rev-vdW-DF2 gives the band of the O-H stretch of weakly hydrogen-bonded OH bonded to Si (the higher in wavenumber of 2 such; 2 modes per cell) at the reacting site before the step O-SiMe3* + Si2Cl6 → O-Si(SiCl3)Cl2* + SiMe3Cl (earlier: SiMe3(NMe2) binds at O-H and loses NMe2 as HNMe2; SiCl3 = trichlorosilyl) on α-cristobalite SiO2(101) surface with 4.9 single silanol groups per nm² (simulation cell of 1.6 nm²) an avg. bond length (stretching bonds) of 0.977 Å.